Within r2SCAN, Ga2 Ge1 Mn1 Ru2 in No. 99 is found to have a formation energy of -0.26 eV/atom.
As2 Nb1 V1 in No. 11 was studied in r2SCAN, where its net spin moment equals 0.00 μB/atom.
Within r2SCAN, CaMg3Nb5 in P4/nmm is found to have an average volume per atom of 21.5 Å^3/atom.
Al12 Na10 Ni7 O36 in No. 12 was studied in HSE06, where its average volume per atom equals 10.0 Å^3/atom.
Cd1 Mg3 Te4 in No. 215 was studied in r2SCAN+rVV10, where its net spin moment equals 0.00 μB/atom.
Al1 Ba1 Na1 O3 in No. 15 was studied in r2SCAN, where its formation energy equals -2.79 eV/atom.
Within r2SCAN, B2 Cr1 N2 W1 Zr2 in No. 38 (no spin) is found to have a crystallographic density Dx of 9.05 g/cm³, a cohesion energy of 6.76 eV/atom and a density of states at the Fermi energy of 0.234 per eV per atom.
Al1 La1 S5 Si1 in No. 19 was studied in r2SCAN+rVV10, where its formation energy equals -1.49 eV/atom.